crystal	symmetry	case	theory	remark	result
organosilicate glass (SiCOH) with two methyl groups to three Si (modelled as Si27C18O45H54)	-	reaction Si-O + CH3OH → Si-OCH3 + H-O of one molecule with one Si-O bond, at one 1.62 Å bond picked as typical, with the attacked Si bonded to 4 O, and the leaving O to 2 Si at an angle of 145° to the bond, in the product	r2SCAN+rVV10	the glass is a bond-switching model	Bader charge of the attacked Si 3.26 e; Bader charge of the leaving O -1.50 e; Bader charge of the molecule's O -1.40 e; Bader charge of the transferred H 0.67 e
a-ZrO2/a-SiO2 stack	-	O atom (bonded to 1 Si at 1.59 Å and 1 Zr at 2.07 Å with an angle of 127°; 0.5 Å into the amorphous ZrO2 from the interface) in a stack	r2SCAN ΔSCF on HSE06 geometries	atoms' shifts narrowly missed their lab check; one small model of the interface	core-level O 1s binding-energy shift (relative to the mean line inside the amorphous ZrO2) 0.31 eV
SiBCN (amorphous, 8 at% H, model formula Si28B24N54C8H10)	-	reaction Si-C + H2 → Si-H + H-C of one molecule with one Si-C bond, for one representative 1.9 Å Si–C bond, attacked Si coordinated by 2 N and 2 C, leaving C by 2 B and 2 Si, at 95°, 115° and 130° to the breaking bond	r2SCAN on r2SCAN+rVV10 geometries	the same calculation in r2SCAN+rVV10 missed its lab check on reaction energies; the glass is a bond-switching model; this glass's gap and easiest reactions may be those of defects	reaction energy (from the free gas and the empty glass, negative if favourable) 1.51 eV
PtAl	P213	free-standing 0.75 nm diameter [111] nanowire, 26 atoms per repeat, as Al13Pt13, 300 K, current along the wire	PBEsol + non-self-consistent spin-orbit coupling on rescaled r2SCAN geometries	not checked against measurements; partly reconstructed from the ideal cut; very sensitive to the Fermi level	ballistic conductance (Fermi level shifted by -0.2 eV) 1.52 G₀; ballistic conductance (Fermi level shifted by -0.1 eV) 0.638 G₀; ballistic conductance (Fermi level shifted by +0.1 eV) 1.82 G₀; ballistic conductance (Fermi level shifted by +0.2 eV) 1.81 G₀
Al substituting for Zn at the 180° domain wall on (10-10) in wurtzite ZnO	-	IDB*-type inversion domain wall (zigzag), defect in the +1 charge state, areal defect density 1/101 Å⁻²	LDA on r2SCAN+rVV10 geometries	not checked against measurements; uncorrected for its images' field, which can attract the wall	binding energy to the wall (positive if they attract) 0.118 eV; size of its energy difference between the two domains 0.000 eV
the reaction CH2NCH2* → CH2N* + CH2* on N/Ti-terminated TiN(100)	-	-	rev-vdW-DF2	not checked against measurements	reaction energy (each species adsorbed separately) 1.09 eV
Al on N's site in free-standing monolayer h-BN	-	-	r2SCAN+rVV10	the same atoms are lower as another defect; depends on the cell's size; a lower bound, as the guest's own compounds aren't counted; not checked against measurements	formation energy when neutral (B-rich, with Al from fcc Al) 6.67 eV; formation energy when neutral (N-rich, with Al from fcc Al) 9.36 eV
α-GeSe	Pnma	interstitial Zn	r2SCAN+rVV10	-	distance from the Zn atom to its nearest neighbour, Ge (charge +2) 2.41 Å; distance from the Zn atom to its nearest neighbour, Ge (charge 0) 2.41 Å
gas-phase reaction TiBr3 → TiBr2 + Br	-	-	ωB97M(2)//PBE0-D3(BJ)	-	bond dissociation enthalpy at 298 K 366.2 kJ/mol
reaction Ir(EtCp)(cod)(g) + 27/8 HCHO(g) → Ir(s) + 21/8 cyclo[C(CHCH3)CHCHCHCH](g) + 27/8 H2O(g)	-	cod: 1,5-cyclooctadiene	CCSD(T) with measured sublimation enthalpies	-	reaction enthalpy at 298 K -1.02 eV
α-PbO2-type TiO2 with 2 Lu substituted for Ti and 1 O vacancy per 16 formula units	-	fully optimized lattice, most stable atomic arrangement found	LDA	the same calculation in r2SCAN+rVV10 missed its lab check; the rutile cell can't hold a distortion that may lower it; the α-PbO2-type cell is partly reconstructed; these methods wrongly put other TiO2 phases below rutile; the α-PbO2-type cell's phonons weren't tested	energy relative to the rutile phase -33.7 meV per formula unit
gaseous PbH3	-	name: lead trihydride	ωB97M-V//ωB97X-D3(BJ)	not checked against measurements	vertical ionization energy 8.29 eV; adiabatic ionization energy 7.41 eV; vertical electron affinity 1.56 eV; adiabatic electron affinity 2.15 eV; anion vertical detachment energy 2.62 eV
BaSnO3 with the perovskite structure	-	(110) film at +2% biaxial strain, space group Ibam, pseudocubic axes a ≤ b	LDA	the same calculation in r2SCAN+rVV10 missed its lab check; the gap is narrow, which makes responses unsure; r2SCAN+rVV10 missed a lab check of how strain shifts anatase's soft mode	soft-mode share of the ionic permittivity along a 0.26; soft-mode share of the ionic permittivity along b 0.26; soft-mode share of the ionic permittivity along c 0.36
amorphous In-Zn oxide (In:Zn = 5:1)	-	In atom (bonded to 5 O; to 6 O without the defect; 3.14 Å from the defect) at interstitial H (charge -1; as a hydroxyl; nearest metals In at 2.4 Å, In at 2.6 Å, In at 2.6 Å, In at 2.9 Å and In at 3.0 Å)	LAK on r2SCAN geometries	such values missed their lab check, which had only other elements; a learned potential made the glass; it may ionize in a larger cell; metals trap two of the electrons, and in HSE06 such forms are almost never as stable as charge +1; includes a lasting rearrangement of the glass	quadrupole coupling C_Q of ¹¹⁵In 297 MHz
amorphous Al2O3 with 7.2×10¹⁴ OH/cm²	-	bis(ethylbenzene)molybdenum adsorbed on a full inhibitor layer of acetic acid (bound by AcOH + OH* → C2H3O2* + H2O; 5.4 per nm²), less one molecule per cell,, supercell area 1.11 nm², p_gas = 10 Pa	transition-state theory on optB88-vdW//r2SCAN+rVV10	not checked against measurements; one patch of a glass that a learned potential made; the reference layer relaxed to a lower form; the slab has a lower form; with estimated vibrations	log10 of the equilibrium fractional coverage by the intact molecule, ignoring reactions (250 °C) -6.3
Mn substituting for Ru at the Σ3 (111)[1-10] symmetric tilt grain boundary in CsCl-type RuAl	-	3.24 at/nm² of solute	GGA-PBEsol	-	magnetic moment of the Mn solute 2.39 μB
NiSi2	#225	randomly distributed substitutional Ge on Si sites, concentration 18% on the silicon sublattice, 12.1 per 100 sites overall, frozen ions, orientationally averaged	r2SCAN + Kubo-Greenwood on PBEsol geometries	not checked against measurements; the extrapolation to zero broadening is over 20% unsure	residual resistivity 10.6 μΩ cm; residual resistivity per defect concentration 0.88 μΩ cm per % of sites
amorphous SiO2 with 4.1×10¹⁴ OH/cm²	-	reaction O-H* + Ru(C6H6)(chd) → O-Ru(C6H6)(chd·H)* (Ru(C6H6)(chd) = (benzene)(1,3-cyclohexadiene)ruthenium) at a full inhibitor layer of acetic acid (bound by AcOH + OH* → C2H3O2* + H2O; 3.4 per nm²), less one molecule per cell,, 1.45 nm² of surface per supercell	HSE06-D3(BJ)//r2SCAN+rVV10	not checked against measurements; a spectator ligand has slipped on or left its metal; an unconfirmed saddle; one patch of a glass that a learned potential made; the slab has a lower form	transition-state energy (relative to the separated reactants) 1.00 eV; activation barrier (from the adsorbed state) 1.80 eV; shift of the transition-state energy by the inhibitor (inhibited less uninhibited surface, each at its best site) 1.33 eV
an extra La atom in amorphous SiOₓ with x = 1.5	-	charge +1, Fermi level at mid-gap, mean over cells' lowest sites	DD-PBE0 on r2SCAN geometries	not checked against measurements; the glass is a bond-switching model	solution energy (against a free La atom) -4.27 eV
the reaction 13/2 [Al(N(CH3)2)3]2(g) + 12 Ti(CH3)Cl3(g) → Ti3Al(s) + 12 Al(N(CH3)2)2(CH3)(g) + 9 TiCl4(g) + 15/2 HN(CH3)2(g) + 15/2 CH3NCH2(g)	-	-	optB88-vdW//rev-vdW-DF2	this method missed its lab check, putting depositions too far uphill	electronic reaction energy 24.82 eV; reaction free energy with each gas at 1 bar (200 °C) 8.58 eV; reaction free energy with each gas at 1 bar (300 °C) 5.40 eV; reaction free energy with each gas at 1 bar (400 °C) 2.26 eV
amorphous form of InGaZnO4	-	O atom (bonded to 1 In and 2 Ga; 1.86 Å from the defect) at interstitial H (charge +1; as a hydroxyl; nearest metals Ga at 2.4 Å, Ga at 2.6 Å, In at 2.7 Å, In at 2.8 Å and In at 2.8 Å)	r²SCAN	not checked against measurements; a learned potential made the glass; without the cell's charged background, about 0.2 eV higher per unit of positive charge; with the core hole its sign may differ	initial-state O 1s binding-energy shift (relative to its element's mean in the defect-free film) 0.36 eV; initial-state O 1s binding-energy shift (relative to the same atom without the defect) 0.33 eV
reaction 4 RhAl(s) + [Al(N(CH3)2)3]2(g) → 6 AlN(s) + 4 Rh(s) + 3 C(s) + 9 CH4(g)	-	-	RPBE//rev-vdW-DF2	this method missed its lab check, putting depositions too far uphill	electronic reaction energy -9.38 eV; reaction free energy with each gas at 1 bar (200 °C) -14.78 eV; reaction free energy with each gas at 1 bar (300 °C) -15.74 eV; reaction free energy with each gas at 1 bar (400 °C) -16.67 eV
gas-phase ion-pair dissociation e⁻ + CH2Br2 → CHBr2⁺ + H⁻ + e⁻	-	-	PBE0-D3(BJ)//ωB97X-D3(BJ)	not checked against measurements	thermochemical threshold energy at 0 K 11.49 eV
chlorinated monoclinic HfO2(-111), with 9.2 Cl per nm²	-	reaction Hf(CO)* + 4 Cl* → Hf vacancy + HfCl4(CO)(g) at a top Hf atom (originally bonded to 4 O and 3 Cl), 1.31 nm² cell	r2SCAN+rVV10	not checked against measurements; includes the strain of a crowded layer; may include a rearrangement of the surface	desorption energy of the etch product 1.74 eV